Simulation summary

gaseous TeH(SiMe3) (name: hydrido(trimethylsilyl)tellurium) was studied in binary-encounter-Bethe (BEB) theory on Hartree-Fock orbitals with an ωB97M-V threshold (remark: not checked against measurements), where its Maxwell-averaged electron ionisation rate coefficient ⟨σv⟩ at Te = 2 eV equals 9.4e-16 m³/s, its Maxwell-averaged electron ionisation rate coefficient ⟨σv⟩ at Te = 3 eV equals 5.9e-15 m³/s, its Maxwell-averaged electron ionisation rate coefficient ⟨σv⟩ at Te = 5 eV equals 3.1e-14 m³/s and its Maxwell-averaged electron ionisation rate coefficient ⟨σv⟩ at Te = 10 eV equals 1.4e-13 m³/s.